Computed values

Task: estimate the r2SCAN result for SnZn4Pd3La2 (#115).
Answer: average atomic basin volume of lanthanum from Bader analysis 22.6 Å³, average atomic basin volume of palladium from Bader analysis 22.8 Å³, average atomic basin volume of zinc from Bader analysis 16.0 Å³ and average atomic basin volume of tin from Bader analysis 23.6 Å³

Q: What does r2SCAN+rVV10 give for LaYBiAs (R3m)?
A: The average atomic basin volume of lanthanum from Bader analysis is 23.5 Å³, the average atomic basin volume of yttrium from Bader analysis is 16.9 Å³, the average atomic basin volume of bismuth from Bader analysis is 43.6 Å³ and the average atomic basin volume of arsenic from Bader analysis is 36.3 Å³.

Task: estimate the r2SCAN result for thallium dodecahydro-closo-dodecaborate (#202).
Answer: average atomic basin volume of thallium from Bader analysis 31.2 Å³, average atomic basin volume of boron from Bader analysis 6.6 Å³ and average atomic basin volume of hydrogen from Bader analysis 10.7 Å³

Q: What does r2SCAN give for Ga3Zn2 (#164)?
A: The average atomic basin volume of zinc from Bader analysis is 15.9 Å³ and the average atomic basin volume of gallium from Bader analysis is 19.0 Å³.

Task: estimate the r2SCAN+U result for Ca2Mo3O8 (P63mc).
Answer: average atomic basin volume of calcium from Bader analysis 12.6 Å³, average atomic basin volume of molybdenum from Bader analysis 11.6 Å³ and average atomic basin volume of oxygen from Bader analysis 14.9 Å³

Q: What does r2SCAN give for AgPdO2 (Pmmm)?
A: The average atomic basin volume of silver from Bader analysis is 16.5 Å³, the average atomic basin volume of palladium from Bader analysis is 16.4 Å³ and the average atomic basin volume of oxygen from Bader analysis is 10.8 Å³.

Q: What does r2SCAN give for Mg3H5F (P2/m)?
A: The average atomic basin volume of magnesium from Bader analysis is 5.6 Å³, the average atomic basin volume of hydrogen from Bader analysis is 12.1 Å³ and the average atomic basin volume of fluorine from Bader analysis is 14.6 Å³.

Task: estimate the r2SCAN+U+rVV10 result for Al2MnI2Cl6 (#12).
Answer: average atomic basin volume of manganese from Bader analysis 12.3 Å³, average atomic basin volume of aluminum from Bader analysis 5.0 Å³, average atomic basin volume of iodine from Bader analysis 49.4 Å³ and average atomic basin volume of chlorine from Bader analysis 34.2 Å³

Task: estimate the r2SCAN result for LaLi3P2 (#164).
Answer: average atomic basin volume of lithium from Bader analysis 3.6 Å³, average atomic basin volume of lanthanum from Bader analysis 22.2 Å³ and average atomic basin volume of phosphorus from Bader analysis 37.1 Å³

Q: What does r2SCAN give for Tl2Li3 (#166)?
A: The average atomic basin volume of lithium from Bader analysis is 4.1 Å³ and the average atomic basin volume of thallium from Bader analysis is 42.9 Å³.

Task: estimate the r2SCAN result for InMg4La15 (#123).
Answer: average atomic basin volume of lanthanum from Bader analysis 34.0 Å³, average atomic basin volume of magnesium from Bader analysis 30.2 Å³ and average atomic basin volume of indium from Bader analysis 40.7 Å³

Task: estimate the r2SCAN+U result for La2MnSnO6 (R-3).
Answer: average atomic basin volume of lanthanum from Bader analysis 18.5 Å³, average atomic basin volume of manganese from Bader analysis 9.3 Å³, average atomic basin volume of tin from Bader analysis 9.5 Å³ and average atomic basin volume of oxygen from Bader analysis 13.2 Å³

Q: What does r2SCAN give for elemental iron (#63)?
A: The average atomic basin volume of iron from Bader analysis is 12.2 Å³.

Q: What does r2SCAN give for RhErB4 (#55)?
A: The average atomic basin volume of erbium from Bader analysis is 12.8 Å³, the average atomic basin volume of rhodium from Bader analysis is 14.1 Å³ and the average atomic basin volume of boron from Bader analysis is 8.3 Å³.

Task: estimate the r2SCAN+rVV10 result for TaNa2KS4 (#31).
Answer: average atomic basin volume of potassium from Bader analysis 21.3 Å³, average atomic basin volume of sodium from Bader analysis 10.0 Å³, average atomic basin volume of tantalum from Bader analysis 14.5 Å³ and average atomic basin volume of sulfur from Bader analysis 37.2 Å³

Q: What does r2SCAN give for Ni9EuSi2 (#141)?
A: The average atomic basin volume of europium from Bader analysis is 16.6 Å³, the average atomic basin volume of nickel from Bader analysis is 11.9 Å³ and the average atomic basin volume of silicon from Bader analysis is 10.9 Å³.

Q: What does r2SCAN give for Pt3IrY2Si4 (#115)?
A: The average atomic basin volume of yttrium from Bader analysis is 14.6 Å³, the average atomic basin volume of iridium from Bader analysis is 21.8 Å³, the average atomic basin volume of platinum from Bader analysis is 24.2 Å³ and the average atomic basin volume of silicon from Bader analysis is 11.3 Å³.

Task: estimate the r2SCAN result for sodium hydrogen phosphoramidate (#173).
Answer: average atomic basin volume of sodium from Bader analysis 8.2 Å³, average atomic basin volume of phosphorus from Bader analysis 3.2 Å³, average atomic basin volume of oxygen from Bader analysis 17.8 Å³, average atomic basin volume of nitrogen from Bader analysis 14.3 Å³ and average atomic basin volume of hydrogen from Bader analysis 2.2 Å³

Q: What does r2SCAN give for Sn2AuNi (#164)?
A: The average atomic basin volume of nickel from Bader analysis is 13.7 Å³, the average atomic basin volume of gold from Bader analysis is 23.6 Å³ and the average atomic basin volume of tin from Bader analysis is 20.4 Å³.

Task: estimate the r2SCAN result for WPt14Cu (P4/mmm).
Answer: average atomic basin volume of tungsten from Bader analysis 12.1 Å³, average atomic basin volume of platinum from Bader analysis 15.7 Å³ and average atomic basin volume of copper from Bader analysis 9.9 Å³

Q: What does r2SCAN give for cubic Rb2TiF6 (Fm-3m)?
A: The average atomic basin volume of rubidium from Bader analysis is 25.4 Å³, the average atomic basin volume of titanium from Bader analysis is 6.4 Å³ and the average atomic basin volume of fluorine from Bader analysis is 16.2 Å³.

Task: estimate the r2SCAN+rVV10 result for GaIn2Tl3I6 (#12).
Answer: average atomic basin volume of thallium from Bader analysis 33.6 Å³, average atomic basin volume of indium from Bader analysis 31.7 Å³, average atomic basin volume of gallium from Bader analysis 25.7 Å³ and average atomic basin volume of iodine from Bader analysis 49.0 Å³

Task: estimate the r2SCAN result for AgPd8Te2 (#12).
Answer: average atomic basin volume of palladium from Bader analysis 16.3 Å³, average atomic basin volume of silver from Bader analysis 15.7 Å³ and average atomic basin volume of tellurium from Bader analysis 19.8 Å³

Q: What does r2SCAN give for CaFeTa2N4 (Cmcm)?
A: The average atomic basin volume of calcium from Bader analysis is 10.9 Å³, the average atomic basin volume of iron from Bader analysis is 9.0 Å³, the average atomic basin volume of tantalum from Bader analysis is 10.5 Å³ and the average atomic basin volume of nitrogen from Bader analysis is 12.0 Å³.

Q: What does r2SCAN give for Zn2Au5Ag (#55)?
A: The average atomic basin volume of silver from Bader analysis is 15.6 Å³, the average atomic basin volume of gold from Bader analysis is 18.7 Å³ and the average atomic basin volume of zinc from Bader analysis is 11.9 Å³.

Q: What does r2SCAN give for ZnRh3La6 (#11)?
A: The average atomic basin volume of lanthanum from Bader analysis is 27.5 Å³, the average atomic basin volume of rhodium from Bader analysis is 32.9 Å³ and the average atomic basin volume of zinc from Bader analysis is 34.6 Å³.

Q: What does r2SCAN give for Sn2Ag4Mg3 (#12)?
A: The average atomic basin volume of magnesium from Bader analysis is 7.6 Å³, the average atomic basin volume of silver from Bader analysis is 27.3 Å³ and the average atomic basin volume of tin from Bader analysis is 28.8 Å³.

Q: What does r2SCAN+U give for Cu2AgTlF8 (#97)?
A: The average atomic basin volume of thallium from Bader analysis is 13.8 Å³, the average atomic basin volume of silver from Bader analysis is 17.7 Å³, the average atomic basin volume of copper from Bader analysis is 10.3 Å³ and the average atomic basin volume of fluorine from Bader analysis is 12.6 Å³.

Task: estimate the r2SCAN+rVV10 result for Y6CN2 (#12).
Answer: average atomic basin volume of yttrium from Bader analysis 23.2 Å³, average atomic basin volume of carbon from Bader analysis 20.5 Å³ and average atomic basin volume of nitrogen from Bader analysis 16.8 Å³

Q: What does r2SCAN give for Mn2Sc2C3 (#12)?
A: The average atomic basin volume of scandium from Bader analysis is 10.2 Å³, the average atomic basin volume of manganese from Bader analysis is 10.9 Å³ and the average atomic basin volume of carbon from Bader analysis is 13.3 Å³.

Task: estimate the r2SCAN result for MoCaN3 (#12).
Answer: average atomic basin volume of calcium from Bader analysis 13.1 Å³, average atomic basin volume of molybdenum from Bader analysis 11.3 Å³ and average atomic basin volume of nitrogen from Bader analysis 15.2 Å³

Q: What does r2SCAN give for InNi4 (#87)?
A: The average atomic basin volume of nickel from Bader analysis is 11.7 Å³ and the average atomic basin volume of indium from Bader analysis is 14.4 Å³.